Computed values

We ran r²SCAN on Ag on Al's site in wurtzite AlN in P63mc (remark: the spin is unsure) and found that its unpaired electrons (charge +1) is 3, its unpaired electrons (charge 0) is 2, its unpaired electrons (charge -1) is 1, its unpaired electrons (charge -2) is 0.0, its local moment on the Ag atom (charge +1, in its PAW sphere) is 0.57 μB and its local moment on the Ag atom (charge 0, in its PAW sphere) is 0.45 μB.
We ran r²SCAN on interstitial Cl in 4H-SiC in P63mc (remark: the spin is unsure; a lower state may be missing) and found that its unpaired electrons (charge +1) is 0.0, its unpaired electrons (charge 0) is 1, its unpaired electrons (charge -1) is 0.0 and its local moment on the Cl atom (charge 0, in its PAW sphere) is 0.01 μB.
When Ru on Al's site in YAG (Y3Al5O12) in Ia-3d (on the 16a site with 6 O neighbours at a mean 1.92 Å) is calculated with r²SCAN (remark: the spin is unsure), the unpaired electrons (charge +2) is 3, the unpaired electrons (charge +1) is 2, the unpaired electrons (charge 0) is 1, the unpaired electrons (charge -1) is 0.0, the local moment on the Ru atom (charge +2, in its PAW sphere) is 2.14 μB and the local moment on the Ru atom (charge +1, in its PAW sphere) is 1.57 μB.
We ran r²SCAN+rVV10 on Si on N's site in h-BN in P63/mmc and found that its unpaired electrons (charge +3) is 0.0, its unpaired electrons (charge +1) is 0.0, its unpaired electrons (charge 0) is 1 and its unpaired electrons (charge -1) is 0.0.